Computed values

formula	case	functional	remark	O 1s core-level binding energy (CLBE, from the surface's pre-adsorption vacuum level, aligned to one measured peak) [eV]	O 1s binding energy shift relative to the substrate peak [eV]
clean (0001) face of Al₂O₃ in the alpha phase	surface O atom (bonded to 3 Al, and to Zr of the adsorbate; 0.1 Å below the adsorbate-free surface's top heavy atom; one of 2 alike) beside intact adsorbed ZrCp(NMe2)3, adsorbate coverage of 0.73 per nm²	PBEsol ΔSCF on r²SCAN+rVV10 geometries	its lab check passed, but had no case like this; partly dissociated, with a bond stretched by over 18%; at best metastable, as a reacted form is lower	535.55	0.08
hydroxylated monoclinic HfO₂ (1̄11) facet with 2.3 terminal OH and 2.3 μ-OH groups per nm²	surface O atom (bonded to H and Hf, and to Si of the adsorbate; 0.3 Å above the adsorbate-free surface's top heavy atom) beside intact adsorbed SiCl4, adsorbate coverage of 0.76 per nm²	PBEsol ΔSCF on r²SCAN+rVV10 geometries	its lab check passed, but had no case like this; at best metastable, as a reacted form is lower	538.17	2.82
α-cristobalite SiO2(101) with 4.9 single silanols per nm²	surface O atom (bonded to Si, and to Si of the adsorbate; 0.4 Å below the adsorbate-free surface's top heavy atom) beside the adsorbed product of the step O-SiCl3* + NH3 → O-SiCl2(NH2)* + HCl (earlier: SiCl4 binds at O-H and loses Cl as HCl), coverage 0.61 per nm²	PBEsol ΔSCF on r²SCAN+rVV10 geometries	its lab check passed, but had no case like this; the product may have lower forms	538.22	0.27